Computed values

| Compound | System | Method | Remark | Result |
|---|---|---|---|---|
| gas-phase oxidative addition IrCp + H2 → IrH2Cp | - | ωB97M-V//ωB97X-D3(BJ) | this method missed its lab check on transition metals' reaction enthalpies; strong spin-orbit coupling is left out | ΔH_rxn at 298 K -256.9 kJ mol⁻¹; Gibbs free energy of reaction at 100 °C and 1 bar -205.5 kJ mol⁻¹; Gibbs free energy of reaction at 200 °C and 1 bar -191.7 kJ mol⁻¹; Gibbs free energy of reaction at 300 °C and 1 bar -177.8 kJ mol⁻¹; Gibbs free energy of reaction at 400 °C and 1 bar -163.8 kJ mol⁻¹ |
| the gas-phase oxidative addition CoCp(CO) + H2 → CoH2Cp(CO) | - | CCSD(T)//ωB97X-D3(BJ) | the same calculation in ωB97M-V missed its lab check on transition metals' reaction enthalpies; a large T1 diagnostic | ΔH_rxn at 298 K -81.9 kJ mol⁻¹ |
| gas-phase reaction Sc(Me-amd)Cp2 → Sc(CH3NC(CH3)NCH2)Cp2 + H | Me-amd: N,N'-dimethylacetamidinate | r2SCAN+rVV10//PBE0-D3(BJ) | not checked against measurements | enthalpy of reaction at 298 K 335.2 kJ mol⁻¹ |
| gas-phase reaction SiCl(CH3)3 + SiH3OSiOSiH3 → Si(CH3)3(SiCl(OSiH3)2) | second reactant: a molecular model of a twofold Si, which is a silylene; surface modeled: silica | PW6B95-D3(BJ)//ωB97X-D3(BJ) | not checked against measurements | ΔH_rxn at 298 K -129.0 kJ mol⁻¹ |
| gas-phase reaction Si2Cl6 → SiCl4 + SiCl2 | - | r2SCAN+rVV10//PBE0-D3(BJ) | not checked against measurements | enthalpy of reaction at 298 K 155.6 kJ mol⁻¹ |
| gas-phase reaction Ti(NMe2)4 + NH3 → Ti(NH2)(NMe2)3 + HNMe2 | - | ωB97M(2)//PBE0-D3(BJ) | not checked against measurements | enthalpy of reaction at 298 K 14.4 kJ mol⁻¹ |
| the gas-phase oxidative addition Fe(CO)4 + H2 → FeH2(CO)4 | - | PBE0-D3(BJ)//ωB97X-D3(BJ) | the same calculation in ωB97M-V missed its lab check on transition metals' reaction enthalpies | ΔH_rxn at 298 K -79.6 kJ mol⁻¹ |
| the gas-phase reaction SiH3(NiPr2) → SiH(NiPr2) + H2 | - | r2SCAN-D4//PBE0-D3(BJ) | - | enthalpy of reaction at 298 K 154.4 kJ mol⁻¹ |
| ZnCl₂ + HI → ZnClI + HCl (gas-phase protonolysis) | - | ωB97M-V//ωB97X-D3(BJ) | - | ΔH_rxn at 298 K -22.8 kJ mol⁻¹; Gibbs free energy of reaction at 100 °C and 1 bar -24.0 kJ mol⁻¹; Gibbs free energy of reaction at 200 °C and 1 bar -24.2 kJ mol⁻¹; Gibbs free energy of reaction at 300 °C and 1 bar -24.4 kJ mol⁻¹; Gibbs free energy of reaction at 400 °C and 1 bar -24.5 kJ mol⁻¹ |
| the gas-phase ligand exchange Ir(acac)(CO)2 + AlI3 → IrI(CO)2 + Al(acac)I2 | acac: acetylacetonate | ωB97M-V//ωB97X-D3(BJ) | not checked against measurements | ΔH_rxn at 298 K -72.6 kJ mol⁻¹; Gibbs free energy of reaction at 100 °C and 1 bar -81.0 kJ mol⁻¹; Gibbs free energy of reaction at 200 °C and 1 bar -83.1 kJ mol⁻¹; Gibbs free energy of reaction at 300 °C and 1 bar -85.2 kJ mol⁻¹; Gibbs free energy of reaction at 400 °C and 1 bar -87.2 kJ mol⁻¹ |
| gas-phase reaction MoOF → MoO + F | - | ωB97M(2)//PBE0-D3(BJ) | - | enthalpy of reaction at 298 K 591.9 kJ mol⁻¹ |
| the gas-phase reaction BiH2Et → BiH + C2H6 | - | ωB97M-V//PBE0-D3(BJ) | not checked against measurements; spin-orbit coupling is treated only roughly | enthalpy of reaction at 298 K -27.2 kJ mol⁻¹; reaction free energy at 298 K and 1 bar -62 kJ mol⁻¹; reaction free energy at 500 K and 1 bar -86 kJ mol⁻¹; reaction free energy at 700 K and 1 bar -109 kJ mol⁻¹ |
| gas-phase reaction AlH2(iPr-amd) → AlH2(CH3CH(CH3)NC(CH3)NCHCH3) + CH3 | iPr-amd: N,N'-diisopropylacetamidinate | PBE0-D3(BJ) | not checked against measurements; a structure keeps a stray imaginary mode | enthalpy of reaction at 298 K 308.0 kJ mol⁻¹; ΔS at 298 K and 1 bar 180 J/(mol K) |
| gas-phase reaction TeH(SH) → Te + H2S | - | CCSD(T)//PBE0-D3(BJ) | not checked against measurements; spin-orbit coupling is treated only roughly | enthalpy of reaction at 298 K 102.9 kJ mol⁻¹ |
| gas-phase reaction cyclo[CH(CH3)CH2CH2CH2CH2CH2] → cyclo[CH2CH2CH2CH2CH2CH] + CH3 | - | CCSD(T)//PBE0-D3(BJ) | - | enthalpy of reaction at 298 K 371.3 kJ mol⁻¹ |
| the gas-phase protolysis ZrF4 + HCOOH → Zr(HCOO)F3 + HF | - | ωB97M-V//ωB97X-D3(BJ) | this method missed its lab check on transition metals' reaction enthalpies | ΔH_rxn at 298 K 15.0 kJ mol⁻¹; Gibbs free energy of reaction at 100 °C and 1 bar 18.9 kJ mol⁻¹; Gibbs free energy of reaction at 200 °C and 1 bar 20.1 kJ mol⁻¹; Gibbs free energy of reaction at 300 °C and 1 bar 21.3 kJ mol⁻¹; Gibbs free energy of reaction at 400 °C and 1 bar 22.4 kJ mol⁻¹ |
| the gas-phase reaction AsEt3 + NH3 → AsEt2(NH2) + C2H6 | - | ωB97M(2)//PBE0-D3(BJ) | not checked against measurements | enthalpy of reaction at 298 K -5.9 kJ mol⁻¹ |
| gas-phase reaction Co(iPr-amd)2 → Co(iPr-amd)(CH3) + CH3CH(CH3)NC(CH3)NCHCH3 | iPr-amd: N,N'-diisopropylacetamidinate | rev-vdW-DF2//PBE0-D3(BJ) | not checked against measurements | enthalpy of reaction at 298 K 227.1 kJ mol⁻¹ |
| gas-phase reaction Ru(cymene) + Si(OH)(NH2)3 → RuH(OSi(NH2)3)(cymene) | second reactant: a molecular model of a silanol on nitride; surface modeled: silicon nitride; cymene: p-cymene | PW6B95-D3(BJ)//ωB97X-D3(BJ) (ωB97X-V for some structures) | not checked against measurements | ΔH_rxn at 298 K -166.0 kJ mol⁻¹ |
| gas-phase reaction VI4 + H2O → VI3(OH) + HI | - | ωB97M-V//PBE0-D3(BJ) in PySCF | not checked against measurements | enthalpy of reaction at 298 K 0.8 kJ mol⁻¹ |
| gas-phase reaction AsH3 → AsH + H2 | - | ωB97M-V//PBE0-D3(BJ) | not checked against measurements | enthalpy of reaction at 298 K 164.4 kJ mol⁻¹; reaction free energy at 298 K and 1 bar 130 kJ mol⁻¹; reaction free energy at 500 K and 1 bar 106 kJ mol⁻¹; reaction free energy at 700 K and 1 bar 81 kJ mol⁻¹ |
| the gas-phase reaction Ru(EtCp)(dmpd) + H2 → Ru(EtCp)H + Hdmpd | dmpd: 2,4-dimethylpentadienyl | ωB97M-V//PBE0-D3(BJ) | not checked against measurements; unsure, as CCSD(T) disagrees | enthalpy of reaction at 298 K 268.9 kJ mol⁻¹; reaction free energy at 298 K and 1 bar 233 kJ mol⁻¹; reaction free energy at 500 K and 1 bar 210 kJ mol⁻¹; reaction free energy at 700 K and 1 bar 189 kJ mol⁻¹ |
| gas-phase reaction SiH3OCH(CH3)2 → SiH2OCH(CH3)2 + H | - | RPBE//PBE0-D3(BJ) | not checked against measurements | enthalpy of reaction at 298 K 350.0 kJ mol⁻¹ |
| gas-phase protolysis WH2Cp2 + CH3OH → WH2(CH3O)Cp + CpH | - | r2SCAN-D4//ωB97X-D3(BJ) | the same calculation in ωB97M-V missed its lab check on transition metals' reaction enthalpies | ΔH_rxn at 298 K 113.6 kJ mol⁻¹ |
| the gas-phase reaction AsH2(hmds) → AsH + SiMe3(NHSiMe3) | hmds: bis(trimethylsilyl)amido | ωB97M(2)//PBE0-D3(BJ) | not checked against measurements | enthalpy of reaction at 298 K 125.9 kJ mol⁻¹ |
| gas-phase reaction AlH2F → AlH2 + F | - | ωB97M-V//PBE0-D3(BJ) | not checked against measurements | enthalpy of reaction at 298 K 664.6 kJ mol⁻¹ |
| gas-phase reaction Co(acac)(cod) + NH3 → Co(NH2)(cod) + Hacac | acac: acetylacetonato, cod: 1,5-cyclooctadiene | PBE0-D3(BJ) | not checked against measurements; a ground state's spin is unsure | enthalpy of reaction at 298 K 135.5 kJ mol⁻¹; reaction entropy change at 298 K, 1 bar 49 J/(mol K) |
| gas-phase reaction BCl2(NHEt) → BCl2(NH2) + C2H4 | - | CCSD(T)//PBE0-D3(BJ) | not checked against measurements | enthalpy of reaction at 298 K 72.5 kJ mol⁻¹ |
| gas-phase reaction BMe2(nBu) → BHMe2 + C4H8 | C4H8: 1-butene | r2SCAN-D4//PBE0-D3(BJ) | not checked against measurements | enthalpy of reaction at 298 K 132.2 kJ mol⁻¹ |
| the gas-phase reaction AlEtCl2 → AlHCl2 + C2H4 | - | PBE0-D3(BJ) | not checked against measurements | enthalpy of reaction at 298 K 144.6 kJ mol⁻¹; reaction entropy change at 298 K, 1 bar 140 J/(mol K) |
| gas-phase ligand exchange between TaF₅ and Si₂H₆ to form TaHF₄ and SiH₃SiH₂F | - | PW6B95-D3(BJ)//ωB97X-D3(BJ) | not checked against measurements | ΔH_rxn at 298 K 53.9 kJ mol⁻¹ |
| the gas-phase insertion NbH3Cp2 + SiH2 → NbH2(SiH3)Cp2 | - | r2SCAN-D4//ωB97X-D3(BJ) | the same calculation in ωB97M-V missed its lab check on transition metals' reaction enthalpies | ΔH_rxn at 298 K -288.8 kJ mol⁻¹ |